DFT results

DFT-LDA predicts that substitutional carbon on the nitrogen site (CN) (next to 6 In) in In3 N4 Y1 (Pm-3m, cubic) (25% C) has a density of states N(E) averaged over approximately E_F ± 0.4 eV of 0.395 states/eV per atom. HSE06 hybrid DFT gives the Cu2 Hf1 In1(110) surface (Fm-3m, cubic) (8.9 Å film) a WF of 4.6 eV. WC gives a neutral vacancy on the iodine sublattice (VI) (4-fold site) in I6 In2 K1 Y1 (R3, rhombohedral) (30-atom cell) a net spin magnetic moment per cell of 1 μ_B and a largest on-site spin moment of 0.366 μ_B. r2SCAN meta-GGA gives Al substituting for Si (site 1 of 3) in Ti3Mo2Si3C8 (P3m1) (8.33% Al) a unit cell dimension a of 3.189 Å, a cell length c of 21.90 Å, an avg. dopant–NN distance (4 neighbors) of 2.024 Å and an atomic volume change ΔΩ/Ω_0 of 0.476 %.